Calculated properties

With HSE06+D3(BJ), we obtain for tetragonal Hf3Te2 in I4/mmm ([100] axis strained by +2.25%, remaining dimensions unchanged) a theoretical band gap of 0.0 eV.
With HSE06, we obtain for monoclinic TlInP2S6 in P21 a theoretical band gap of 2.8 eV.